cubic diamond (C), Be–Mg defect pair (Be_{C}–Mg_{C}), charge +1, spin 1/2, about Cs symmetry, nucleus: C with 3 C at 1.47 to 1.51 Å and 1 Mg at 2.06 Å, 2.84 Å from the atom with the most spin by HSE06 -> principal ¹³C hyperfine coupling constant of smallest magnitude 4.69 MHz, principal ¹³C hyperfine coupling constant of intermediate magnitude 5.96 MHz, principal ¹³C hyperfine coupling constant of largest magnitude -50.8 MHz, core spin-polarisation contribution to the ¹³C Fermi contact term 22.2 MHz
4H-SiC, Mg–Si defect pair (Mg_{Si}–Si_{C}), 4H polytype, charge -1, spin 1/2, on the quasi-cubic site of C and the quasi-cubic site of Si, about C3v symmetry, nucleus: C with 4 Si at 1.92 to 1.95 Å and 1 Mg at 2.41 Å, 4.82 Å from the atom with the most spin by HSE06 -> principal ¹³C hyperfine coupling constant of smallest magnitude 20.5 MHz, principal ¹³C hyperfine coupling constant of intermediate magnitude 20.5 MHz, principal ¹³C hyperfine coupling constant of largest magnitude 21.4 MHz, core spin-polarisation contribution to the ¹³C Fermi contact term 0.46 MHz